{"compound": "siloxane-terminated bare α-quartz SiO2(0001)", "system": "one impact of a neutral 25 eV H atom, incident along the normal, aimed at a point 0.1 Å from the highest Si atom, on a line that passes 1.57 Å from O at the top and 1.51 Å from O 0.1 Å below the top, slab at 0 K", "method": "r2SCAN molecular dynamics", "remark": "the pseudopotentials make the closest collision's repulsion too low; one trajectory, not a mean", "end-of-run kinetic energy of the non-escaping atoms at t = 80 fs [eV]": 1.22, "final potential energy gain after 80 fs [eV]": 1.23, "total energy absorbed by the damping that represents the bulk at the final time of 80 fs [eV]": 0.17}
{"compound": "Si(100)-(2×1), with one Br on each dimer atom", "system": "one impact of a neutral 75 eV Ar atom, incident along the normal, aimed at a point 0.1 Å from the highest atom, which is Br, on a line that passes 0.10 Å from Br 2.1 Å above the top and 0.70 Å from Si at the top, slab at 0 K", "method": "r2SCAN molecular dynamics", "remark": "the slab is thin for this impact; one trajectory, not a mean", "end-of-run kinetic energy of the non-escaping atoms at t = 551 fs [eV]": 12.29, "final potential energy gain after 551 fs [eV]": 28.03, "total energy absorbed by the damping that represents the bulk at the final time of 551 fs [eV]": 23.38}
{"compound": "1L-MoS2", "system": "one impact of a neutral 50 eV Ar atom, incidence angle 55° from the surface normal, impact parameters 1.18 and 1.53 Å to two top-layer S atoms, slab at 0 K", "method": "r2SCAN molecular dynamics", "remark": "one trajectory, not a mean", "end-of-run kinetic energy of the non-escaping atoms at t = 701 fs [eV]": 6.42, "final potential energy gain after 701 fs [eV]": 7.47, "total energy absorbed by the damping that represents the bulk at the final time of 701 fs [eV]": 5.40}
{"compound": "hydroxylated monoclinic HfO2(-111), with 2.3 terminal OH and 2.3 bridging OH per nm²", "system": "one impact of a neutral 50 eV Ar atom, incident along the normal, aimed at a point 0.1 Å from the highest Hf atom, on a line that passes 1.78 Å from O 0.7 Å below the top and 0.10 Å from Hf 1.7 Å below the top, slab at 0 K", "method": "r2SCAN molecular dynamics", "remark": "the pseudopotentials make the closest collision's repulsion too high; the total energy wasn't well conserved; one trajectory, not a mean", "end-of-run kinetic energy of the non-escaping atoms at t = 476 fs [eV]": 8.97, "final potential energy gain after 476 fs [eV]": 10.38, "total energy absorbed by the damping that represents the bulk at the final time of 476 fs [eV]": 10.93}